DFT results

* orthorhombic Ba6NiAg2 (space group Amm2): r²SCAN+rVV10 (remark: the magnetic order is undecided) magnetization M 0.08 μB/atom
* LiHfS2 (space group R3m): r²SCAN+rVV10 magnetization M 0.00 μB/atom
* chalcopyrite copper indium telluride: r²SCAN magnetization M 0.00 μB/atom
* CeBi2O4Se (space group P4/mmm): r²SCAN+rVV10 magnetization M 0.00 μB/atom
* trigonal CaZn2As2 (space group P-3m1): r²SCAN magnetization M 0.00 μB/atom
* triclinic CuNi2TeO6 (space group P1): r²SCAN+U (remark: the magnetic order is undecided) magnetization M 0.10 μB/atom
* hexagonal InAl3Te4 (space group P63mc): r²SCAN magnetization M 0.00 μB/atom
* PbZrO3 (space group R-3): HSE06+D3 magnetization M 0.00 μB/atom
* tetragonal Fe2NiB (space group I-4): r²SCAN magnetization M 1.38 μB/atom
* hexagonal barium hexagallate (space group P63mc): HSE06 magnetization M 0.00 μB/atom
* monoclinic NaAg2GaF6 (space group P21/c): r²SCAN magnetization M 0.00 μB/atom
* tetragonal CaZn4Te5 (space group I-4m2): r²SCAN+rVV10 magnetization M 0.00 μB/atom
* AcGaO3 (space group Pm-3m): HSE06 magnetization M 0.00 μB/atom
* orthorhombic Ca11Cu4In9 (space group Cmmm): r²SCAN magnetization M 0.00 μB/atom
* orthorhombic TiCl2F (space group Immm): r²SCAN+U+rVV10 magnetization M 0.00 μB/atom
* CuAu-I GaAlAs2: r²SCAN+rVV10 magnetization M 0.00 μB/atom